With HSE06 on r2SCAN geometries, we obtain for an In atom (bonded to 5 O; 3.57 Å from the defect) at interstitial H (charge -1; as H on metal; nearest metals In at 1.8 Å, In at 3.0 Å, Ga at 3.1 Å, Ga at 3.2 Å and Ga at 3.2 Å) in amorphous In-Ga-Zn oxide (In:Ga:Zn = 1:4:1) (remark: such values missed their lab check, which had only other elements; a learned potential made the glass; usually not the lowest form at this charge; includes a lasting rearrangement of the glass) a quadrupole coupling C_Q of ¹¹⁵In of 246 MHz. Calculations on an In atom (bonded to 5 O; 2.54 Å from the defect) at interstitial H (charge -1; as a hydroxyl; nearest metals Zn at 2.4 Å, In at 2.5 Å, Zn at 2.6 Å, Zn at 3.0 Å and In at 3.0 Å) in amorphous 2:1:2 indium-gallium-zinc oxide with r2SCAN (remark: such values missed their lab check, which had only other elements; a learned potential made the glass; it may ionize in a larger cell; metals trap two of the electrons, and in HSE06 such forms are almost never as stable as charge +1; includes a lasting rearrangement of the glass) yield a quadrupole coupling C_Q of ¹¹⁵In of 190 MHz and a field-gradient asymmetry η of 0.48. Calculations on an In atom (bonded to 6 O at 2.12 to 2.34 Å) in amorphous In$_{2}$O$_{3}$ (defect-free, quenched sample 7) with HSE06 on r2SCAN geometries (remark: such values missed their lab check, which had only other elements; a learned potential made the glass) yield a quadrupole coupling C_Q of ¹¹⁵In of 160 MHz. Calculations on an In atom (bonded to 6 O; to 5 O without the defect; 2.86 Å from the defect) at interstitial H (charge +1; as a hydroxyl; nearest metals Ga at 2.4 Å, Ga at 2.6 Å, Ga at 2.7 Å, In at 2.8 Å and In at 2.9 Å) in a-InGaO (In:Ga = 1:5) with HSE06 on r2SCAN geometries (remark: such values missed their lab check, which had only other elements; a learned potential made the glass; the sign means little, as η is near 1) yield a quadrupole coupling C_Q of ¹¹⁵In of -177 MHz. With r2SCAN, we obtain for an In atom (bonded to 5 O; 2.63 Å from the defect) at interstitial H (charge +1; as a hydroxyl; nearest metals In at 2.6 Å, Zn at 2.7 Å, In at 2.8 Å, Zn at 2.9 Å and In at 3.0 Å) in amorphous 1:2:1 indium-gallium-zinc oxide (remark: such values missed their lab check, which had only other elements; a learned potential made the glass; the sign means little, as η is near 1) a quadrupole coupling C_Q of ¹¹⁵In of 219 MHz and a field-gradient asymmetry η of 0.97. Calculations on an In atom (neighbours O at 2.02, 2.07, 2.10, 2.20 and 2.30 Å; nearest metal Ga at 3.01 Å; 2.72 Å from the defect) at an O vacancy (charge +2; the missing O was bonded to 3 In and 1 Ga; nearest metals Ga at 2.3 Å, In at 2.3 Å, In at 2.4 Å, In at 2.7 Å and Ga at 2.9 Å) in amorphous In-Ga oxide (In:Ga = 1:2) with HSE06 on r2SCAN geometries (remark: such values missed their lab check, which had only other elements; a learned potential made the glass; the sign means little, as η is near 1) yield a quadrupole coupling C_Q of ¹¹⁵In of 368 MHz and a field-gradient asymmetry η of 0.91. Calculations on an In atom (bonded to 6 O; 3.31 Å from the defect) at an O vacancy holding one H (charge +1; as H on metal; the missing O was bonded to 1 In and 2 Ga; nearest metals Ga at 1.8 Å, Ga at 2.0 Å, In at 2.6 Å, In at 3.3 Å and In at 3.3 Å) in a-InGaO (In:Ga = 2:1) with r2SCAN (remark: such values missed their lab check, which had only other elements; a learned potential made the glass) yield a quadrupole coupling C_Q of ¹¹⁵In of 118 MHz and a field-gradient asymmetry η of 0.02. With r2SCAN, we obtain for an In atom (bonded to 6 O; 2.83 Å from the defect) at interstitial H (charge -1; as a hydroxyl; nearest metals In at 2.4 Å, In at 2.5 Å, Zn at 2.6 Å, In at 2.7 Å and In at 2.8 Å) in amorphous In-Zn oxide (In:Zn = 2:1) (remark: such values missed their lab check, which had only other elements; a learned potential made the glass; it may ionize in a larger cell; metals trap two of the electrons, and in HSE06 such forms are almost never as stable as charge +1; includes a lasting rearrangement of the glass) a quadrupole coupling C_Q of ¹¹⁵In of 161 MHz and a field-gradient asymmetry η of 0.19.